With TASK, we obtain for ThLi₂GeSe₂S₂ (P2/m, monoclinic) an electron band mass of 0.79 mₑ.